First-principles data

YZn15V16O48 (P1) by r2SCAN+U -> shear modulus 46 GPa, E 125 GPa
MgCN2 (R-3m) by r2SCAN -> ΔH_f -0.75 eV/atom; vs experiment: formation enthalpy -60.3 kcal/mol, or -0.654 eV/atom (298 K)
LiNdGeO4 (Pbcn) by HSE06 (remark: 4f levels left out) -> computed band gap 6.10 eV
(02-21)-oriented Nb3Mo3SnSi surface (R3) by r2SCAN -> surface energy per unit area 2.51 J/m2
Sr3Ti3O8 (C2/m) by r2SCAN -> computed band gap 0.00 eV
(110)-oriented CuHgTe2 surface (I-42d) by r2SCAN -> surface energy per unit area 0.31 J/m2
NiTiTeO6 (P-31c) by r2SCAN+U -> shear modulus 72 GPa, E 185 GPa
Ba3SeO6 (R-3) by r2SCAN -> shear modulus 25 GPa, E 71 GPa
Cs2AgScBr6 (Fm-3m) by r2SCAN, without spin-orbit coupling, averaged at 300 K, over all directions -> avg. m_h* 0.88 m_0
(110)-oriented sphalerite ZnTe surface, against: water by band alignment (HSE06, as a correction to r2SCAN+rVV10) -> band-edge margin for hydrogen production at pH 7 with the HSE06 hybrid functional 0.72 eV, E(O₂/H₂O) − E_V (HSE06, pH 7) 0.37 eV, minimum HSE06 band-edge margin of the lowest-energy surface for straddling the water redox potentials at neutral pH 0.37 eV
(100)-oriented Cu2GeTe3 surface (Imm2) by r2SCAN+rVV10 -> work function φ 5.00 eV
Zr5NiSb3 (P63/mcm) by PBEsol -> shear modulus 72 GPa, E 182 GPa